formula & symmetry & system & method & remark & result \\
\hline
BiSc3Te2 & I4/mmm, No. 139 & (110) slab, 8.8-Å-thick slab & r²SCAN+D3(BJ)-ATM & - & theoretical bandgap energy 0.0 eV \\
Hf2Sb & I4/mmm & (001) surface, 4.7 Å film & r2SCAN meta-GGA & - & mean density of states in a window of roughly ±0.2 eV centred on EF 1.033 states/eV per atom \\
Co3Fe5 & P4/mmm, No. 123 & neutral antisite iron on the cobalt sublattice (site 2 of 2), 32-atom supercell & BEEF-vdW & - & mean density of states in a window of roughly ±0.4 eV centred on EF 0.571 states/eV per atom; near-EF spin polarization -38.48 %; total spin moment per cell 73.66 μ_B; largest atomic spin magnetic moment 2.703 μ_B \\
Mn3WFe2B4 & Amm2 & - & r2SCAN meta-GGA & - & mean density of states in a window of roughly ±0.4 eV centred on EF 0.419 states/eV per atom; near-EF spin polarization 18.48 %; largest atomic spin magnetic moment 2.668 μ_B \\
NiAl2 & I4/mmm & In substituting for Al (10-fold site), 1 in 20 & r2SCAN meta-GGA & - & mean density of states in a window of roughly ±0.4 eV centred on EF 0.369 states/eV per atom \\
Zn2Ni3Co5Ti6 & Pm, No. 6 & - & GGA-PBEsol & - & theoretical bandgap energy 0.0 eV \\
PtGeSb & P2_1/c, No. 14 & (010) slab, 6.4-Å-thick slab & SG4 & - & vacuum work function 4.3 eV \\
Zn3Hg2MgTe6 & P3m1, No. 156 & neutral tellurium vacancy defect (site 5 of 6), 48-atom supercell, elemental reference states & r2SCAN meta-GGA & - & energy of formation 1.9 eV \\
InNaGe2O6 & C2/c, No. 15 & neutral oxygen vacancy defect (3-fold site), 40-atom supercell, elemental reference states & HSE06 hybrid DFT & - & energy of formation 3.4 eV \\
AgCoHf4 & P4/mmm, No. 123 & - & MACE-MPA-0 (machine-learned potential) & without LO-TO splitting & maximum zone-center phonon frequency (no LO-TO splitting) 150 cm-1 \\
CdCuAgSiS4 & I-4, No. 82 & antimony-on-cadmium substitution, 1 out of 4 & PBEsol+SOC & doubtful: the moment doesn't fit the electron count, so bands are partly filled on this k-mesh & total spin moment per cell 0.654 μ_B; largest atomic spin magnetic moment 0.171 μ_B; maximum absolute site-resolved orbital moment m_orb 0.001 μ_B \\
MgPdF4 & Cmmm & (010) surface, 13.3 Å film & GGA-PBEsol & - & theoretical bandgap energy 0.0 eV \\